Calculated properties

With DFT-LDA, we obtain for tetragonal SrCaBa2Zr4O12 [I4/mmm, no. 139] an average electron effective mass of 0.47 m₀. Calculations on the (11-20) surface of NiAs-type CrSb [P63/mmc] (4.0 Å film) with DFT-LDA yield a surface energy of 1.17 J m-2. With r2SCAN meta-GGA, we obtain for tetragonal HfO2 [P4_2/nmc, no. 137] (at a (001) biaxial strain of +0.5%) a calculated largest gap near E_F of 4.775 eV and a calculated HOMO-LUMO gap of 4.775 eV. When HfO2 (phase not stated) is measured, the band gap is 6.0 eV (gate dielectric). Calculations on rhombohedral LiBiHf2O6 [R3, no. 146] with DFT-LDA yield a hole effective mass (harmonic mean over directions) of 2.109 m₀. Calculations on TeSe [C2] with AM05 yield a calculated HOMO-LUMO gap of 0.112 eV. With PBE+D3(BJ), we obtain for Sb substituting for S in PtSSe [C2/m] (1 in 12) an a-axis lattice constant of 11.56 Å, a lattice constant b of 3.696 Å, a unit-cell edge length c of 6.386 Å, a ⟨d⟩ from the doped site to its 3 NNs of 2.650 Å and a volumetric strain based on volume per atom of 0.855 %. Calculations on a (100) slab of monoclinic ZrTiGeSi3 [C2, no. 5] (6.5-Å-thick slab) with DFT-LDA yield a DOS near E_F (about ±0.2 eV) of 0.577 states/eV per atom. With DFT (PBE), we obtain for the (110) surface of AlCu [P4/mmm] (18.0 Å film) a work function φ of 4.47 eV.